Simulation summary

Calculations on the (100) face of tetragonal FrK2CrO4 in I-42m (12.7 Å film) with DFT-HSE06 yield a net magnetization of 0.12 Bohr magnetons per atom.
Calculations on hexagonal FePt5 in P-62m with DFT-PBEsol yield a net magnetization of 0.81 Bohr magnetons per atom.
Calculations on the (001) surface of Pt2Ni in I41/amd (22.8 Å film) with vdW-DF-C09 yield a net magnetization of 0.45 Bohr magnetons per atom.
Calculations on the (100) face of orthorhombic GdTiO3 (8.4 Å film) with DFT-PBEsol (remark: doubtful) yield a net magnetization of 1.20 Bohr magnetons per atom.
With DFT-HSE06, we obtain for the (100) face of tetragonal Sr2Ag2NiO2Se2 in I4/mmm (4.0 Å film) a net magnetization of 0.19 Bohr magnetons per atom.
With DFT-r2SCAN, we obtain for tetragonal Ba3Ni2O6 in I4/mmm a net magnetization of 0.18 Bohr magnetons per atom.
With DFT-r2SCAN, we obtain for monoclinic Fe10Si in C2/m a net magnetization of 2.29 Bohr magnetons per atom.
With DFT-r2SCAN, we obtain for the (11-20) face of trigonal RbMnVCl6 in P312 (12.6 Å film) a net magnetization of 0.78 Bohr magnetons per atom.
Calculations on TiVCoAl in F-43m with PBEsol+SOC yield a net magnetization of 0.75 Bohr magnetons per atom.
Calculations on rhombohedral YMoW3Cu3O12 in R-3 with DFT-r2SCAN yield a net magnetization of 0.00 Bohr magnetons per atom.
Calculations on triclinic TiAlBr5Cl in P1 with DFT-PBEsol yield a net magnetization of 0.12 Bohr magnetons per atom.
With HISS, we obtain for Sr4MnRe3Si4 in I-42m (remark: not the ground state) a net magnetization of 0.49 Bohr magnetons per atom.
With DFT-PBEsol, we obtain for the (10-10) face of hexagonal NbCrSi in P-62m (17.1 Å film) a net magnetization of 0.14 Bohr magnetons per atom.
Calculations on V2Ti2O7 in C2/m with DFT-PBEsol yield a net magnetization of 0.36 Bohr magnetons per atom.
Calculations on the (11-20) face of hexagonal MnCuGa in P-6m2 (4.1 Å film) with BEEF-vdW yield a net magnetization of 1.13 Bohr magnetons per atom.
With DFT-PBEsol, we obtain for orthorhombic LiEuO2 in Pnma a net magnetization of 1.50 Bohr magnetons per atom.
With DFT-PBEsol, we obtain for the (010) surface of MnFe6Al5 in Cmmm (18.0 Å film) a net magnetization of 0.52 Bohr magnetons per atom.
With DFT-r2SCAN, we obtain for the (100) face of tetragonal TiTaMn in I4mm (10.6 Å film) a net magnetization of 0.28 Bohr magnetons per atom.
Calculations on Mn2CoPd8 in C2/m with DFT-r2SCAN yield a net magnetization of 1.13 Bohr magnetons per atom.
With DFT-PBEsol, we obtain for the (11-20) face of rhombohedral CoNiCu3 in R3m (5.0 Å film) a net magnetization of 0.43 Bohr magnetons per atom.
Calculations on cubic Ba2LaRuS6 in Fm-3m with SOGGA (remark: not the ground state) yield a net magnetization of 0.00 Bohr magnetons per atom.
Calculations on monoclinic VPd6Au2 in C2/m with DFT (LDA) yield a net magnetization of 0.09 Bohr magnetons per atom.
Calculations on tetragonal Fe4Co3PtNi2 in P4mm with WC yield a net magnetization of 1.80 Bohr magnetons per atom.
With HSE12s, we obtain for trigonal Sm2CN2O2 in P-3m1 a net magnetization of 1.43 Bohr magnetons per atom.
Calculations on the (11-20) surface of RuNi3Cu2 in P3m1 (7.6 Å film) with DFT-PBEsol yield a net magnetization of 0.31 Bohr magnetons per atom.
Calculations on trigonal praseodymium oxysulfide in P-3m1 with PBEsol+U+SOC yield a net magnetization of 0.77 Bohr magnetons per atom.
Calculations on rhombohedral Pd3Ni4 in R3m with DFT-PBEsol yield a net magnetization of 0.54 Bohr magnetons per atom.
Calculations on the (11-20) surface of PdNiF2 in R-3m (5.7 Å film) with DFT-r2SCAN yield a net magnetization of 0.35 Bohr magnetons per atom.
Calculations on Fe2Co2Al in R-3m with TM yield a net magnetization of 1.58 Bohr magnetons per atom.
Calculations on rhombohedral KTlInTiCl6 in R3 with HISS yield a net magnetization of 0.10 Bohr magnetons per atom.
With HISS, we obtain for the (110) surface of CrRh2Te4 in C2/m (11.3 Å film) a net magnetization of 0.59 Bohr magnetons per atom.
Calculations on the (11-20) face of trigonal WCr3Al2C2 in P3m1 (4.3 Å film) with DFT-PBEsol yield a net magnetization of 0.29 Bohr magnetons per atom.